Calculations on the (100) face of CsSnSe₃ in P1̄, no. 2 (11.8 Å film) with HSE yield an electron affinity of 3.47 eV. Calculations on a neutral Zn-on-Co antisite in ZrCoZn4 in Pmma (24-atom cell) with GGA-PBEsol yield a density of states within about 0.4 eV of the Fermi level of 0.479 states/eV per atom. With HSE, we obtain for the (100) face of Ca₂Ni₂Ge in C2/c, no. 15 (8.9 Å film) a calculated band gap of 0.00 eV. Calculations on In₂GaAlPAs₃ in Fmm2, no. 42 with HSE yield a calculated band gap of 1.27 eV. With HSE, we obtain for the (100) face of SrMnPdAs₂ in I4̄m2, no. 119 (4.2 Å film) a net magnetic moment of 0.71 μB/atom. With r²SCAN, we obtain for a neutral Se antisite on the Te site (Se(Te)) (site 1 of 2) in Zn₈S₃Se₃Te₂ in P3m1, no. 156 (48-atom cell) a mean outward shift of the defect site's first shell of neighbours of -0.136 Å and a largest shift of a host atom of 0.139 Å. Calculations on TiMoAl₆ in P4/mmm, no. 123 with r²SCAN-L yield a density of states within about 0.4 eV of the Fermi level of 0.338 states/eV per atom. Calculations on the (100) face of Mg₂LaPd₂ in I4/mmm, no. 139 (8.2 Å film) with HSE yield a density of states within about 0.2 eV of the Fermi level of 0.374 states/eV per atom. With r²SCAN+SOC, we obtain for a neutral Mg self-interstitial (Mgᵢ) in Mg₅Y₃ in Cmmm, no. 65 (32-atom cell) a density of states within about 0.4 eV of the Fermi level of 0.717 states/eV per atom. Calculations on a neutral H vacancy (V(H)) (6-fold site) in a sheet of LaH₂Cl (72-atom cell) with r²SCAN yield an electron affinity of 3.96 eV. Calculations on tricopper silicide in Pm3̄m, no. 221 with BEEF-vdW yield a density of states within about 0.2 eV of the Fermi level of 0.283 states/eV per atom and a mean Fermi velocity of 9.998 10⁵ m/s. Calculations on an As dopant on a Se site (As(Se)) in Nb₃WSeTe₇ in Cm, no. 8 (1 in 4) with rVV10 (remark: doubtful: the cells may differ in a second way, such as a distortion that only some of them made, so their differences needn't come from the stated change) yield a lattice constant a of 6.365 Å, a lattice constant b of 3.677 Å, a lattice constant c of 27.62 Å and a change in volume per atom of -0.416 %.